Computed values

B₂NP(110) surface in Pmc2₁, no. 26, 10.0 Å slab by PBEsol+D3(BJ) => ionization potential 5.2 eV